We ran DFT (PBE) on the (001) surface of Hf3Zr2 (C2/m) (14.5 Å film) and found that its theoretical VBM–CBM gap is 0.0 eV.